splitting of surface-bound HCOOH into surface-bound HCOO and H on the iridium (111) surface already carrying 1.9 cyclopentadienyl ligands per square nanometer, lateral cell area: 1.61 nm² by r²SCAN+rVV10//rev-vdW-DF2 (remark: the same calculation in rev-vdW-DF2 missed its lab check on clean surfaces' barriers; the layer has a lower arrangement that the search missed; any barrier to entering the layer is left out) → saddle-point energy with respect to the gaseous reactant -0.64 eV
SiH2I2* dissociating to SiH2I* + I* on Co/Si-terminated CoSi(100) at 2.6 acac/nm², 1.56 nm² cell, acac: acetylacetonate by optB88-vdW//rev-vdW-DF2 (remark: the same calculation in rev-vdW-DF2 missed its lab check on clean surfaces' barriers) → saddle-point energy with respect to the gaseous reactant -1.07 eV
splitting of Al(CH3)3* into Al(CH3)2* and CH3* on the (110) face of molybdenum with preadsorbed chlorine at 5.3 × 10¹⁴ cm⁻², lateral cell area: 1.12 nm² by optB88-vdW//rev-vdW-DF2 (remark: the same calculation in rev-vdW-DF2 missed its lab check on clean surfaces' barriers; the layer rearranges into a higher form than its reference, and a lower one may exist) → saddle-point energy with respect to the gaseous reactant -0.97 eV
reaction Al(C2H5)2(EtCp)* → Al(C2H5)2* + (EtCp)* on Al/Ru-terminated RuAl(110) by RPBE//rev-vdW-DF2 → saddle-point energy with respect to the gaseous reactant -0.54 eV
reaction Ru(Me-amd)2(CO)2* → Ru(CH3NC(CH3)NCH2)(Me-amd)(CO)2* + H* on Ru(0001) precovered with 7.5 O per nm², 1.59 nm² cell, Me-amd: N,N'-dimethylacetamidinate by RPBE//rev-vdW-DF2 → saddle-point energy with respect to the gaseous reactant 1.42 eV
reaction Rh(C2H4)2(acac)* → Rh(C2H4)2* + acac* on Rh(211) precovered with 7.3 CO per nm², 1.78 nm² cell, acac: acetylacetonate by RPBE//rev-vdW-DF2 (remark: the barrier may be far too high, as the path may not begin at the reactant's lowest pose; a lower path may have been missed) → saddle-point energy with respect to the gaseous reactant 3.06 eV
reaction H2* → 2 H* on Ni/Si-terminated NiSi(111) precovered with 1.9 (EtCp) per nm², lateral cell area: 1.54 nm² by rev-vdW-DF2 (remark: this method missed its lab check on clean surfaces' barriers; any barrier to entering the layer is left out) → saddle-point energy with respect to the gaseous reactant 0.19 eV
Al(C2H5)3* → Al(C2H5)2* + C2H5* on PF3-precovered (3.0 nm⁻²) Al/Rh-terminated RhAl(110), lateral cell area: 1.01 nm² by RPBE//rev-vdW-DF2 (remark: the layer rearranges into a higher form than its reference, and a lower one may exist) → saddle-point energy with respect to the gaseous reactant 1.62 eV, difference in gas-referenced transition-state energy between the covered and clean surfaces (covered − clean) 1.42 eV
reaction Ti(N(CH3)2)2Cl2* → Ti(CH3NCH2)(N(CH3)2)Cl2* + H* on Si-terminated C54-TiSi2(111) precovered with 8.8 Cl per nm², lateral cell area: 1.36 nm² by optB88-vdW//rev-vdW-DF2 (remark: the same calculation in rev-vdW-DF2 missed its lab check on clean surfaces' barriers; the barrier may be too high, as the path starts above the reactants' lowest state; the surface itself rearranges; counts from the reactant's rearranged layer; the top may be too high, as its layer is in a higher form than the reactant's; the search may have missed a lower arrangement of the layer; may include a further rebuilding of the surface) → saddle-point energy with respect to the gaseous reactant 0.72 eV
surface step SiCl3OH* → SiCl3* + OH* on Si-terminated tetragonal WSi2(112) with a preadsorbed O coverage of 12.9 nm⁻², lateral cell area: 1.24 nm² by optB88-vdW//rev-vdW-DF2 (remark: the same calculation in rev-vdW-DF2 missed its lab check on clean surfaces' barriers; the surface itself rearranges; may include a further rebuilding of the surface; only an estimate, as no saddle converged) → saddle-point energy with respect to the gaseous reactant 0.47 eV
reaction AlH3(N(CH3)3)* → AlH3* + N(CH3)3* on Al-terminated Al3Ti(110) precovered with 7.1 Br per nm², lateral cell area: 1.4 nm² by rev-vdW-DF2 (remark: this method missed its lab check on clean surfaces' barriers; the surface itself rearranges; the layer rearranges into a lower form than its reference; the search may have missed a lower arrangement of the layer; may include a further rebuilding of the surface; only an estimate, as no saddle converged) → saddle-point energy with respect to the gaseous reactant 0.19 eV, difference in gas-referenced transition-state energy between the covered and clean surfaces (covered − clean) 1.08 eV
the reaction SiH3CH3* → CH3* + SiH3* on Si-terminated TaSi2(10-12) precovered with 15.7 F per nm², 1.53 nm² cell by r²SCAN+rVV10//rev-vdW-DF2 (remark: the same calculation in rev-vdW-DF2 missed its lab check on clean surfaces' barriers; the layer has a lower arrangement that the search missed; the barrier may be too high, as the path starts above the reactants' lowest state; the surface itself rearranges; counts from the reactant's rearranged layer; the top may be too high, as its layer is in a higher form than the reactant's; the search may have missed a lower arrangement of the layer; may include a further rebuilding of the surface) → saddle-point energy with respect to the gaseous reactant 1.16 eV
reaction Co(EtCp)2* → Co(EtCp)* + (EtCp)* on Si-terminated CoSi2(111) precovered with 6.1 Co per nm², lateral cell area: 1.49 nm² by r²SCAN+rVV10//rev-vdW-DF2 (remark: the same calculation in rev-vdW-DF2 missed its lab check on clean surfaces' barriers; the path may rise further; only an estimate, as no saddle converged) → saddle-point energy with respect to the gaseous reactant -0.80 eV
reaction Al(N(CH3)2)2(iPr-amd)* → Al(N(CH3)2)2* + iPr-amd* on Al/Cu-terminated θ-CuAl2(101), iPr-amd: N,N'-diisopropylacetamidinate by RPBE//rev-vdW-DF2 (remark: the surface itself rearranges; DFT didn't follow the whole path) → saddle-point energy with respect to the gaseous reactant 1.75 eV
dissociation of adsorbed MoF6 into adsorbed MoF5 and F on the H-covered, Si-terminated Mo3Si(110) surface (14.8 H nm⁻²), lateral cell area: 1.35 nm² by optB88-vdW//rev-vdW-DF2 (remark: the same calculation in rev-vdW-DF2 missed its lab check on clean surfaces' barriers; any barrier to entering the layer is left out) → saddle-point energy with respect to the gaseous reactant -1.72 eV
the reaction SiH3Cl* → SiH3* + Cl* on Si-terminated NiSi2(111) precovered with 5.2 CH2CHCH2 per nm², 1.15 nm² cell by r²SCAN+rVV10//rev-vdW-DF2 (remark: the same calculation in rev-vdW-DF2 missed its lab check on clean surfaces' barriers; the layer has a lower arrangement that the search missed; the surface itself rearranges; the layer rearranges into a higher form than its reference, and a lower one may exist; the search may have missed a lower arrangement of the layer; only an estimate, as no saddle converged) → saddle-point energy with respect to the gaseous reactant 1.94 eV, difference in gas-referenced transition-state energy between the covered and clean surfaces (covered − clean) 1.63 eV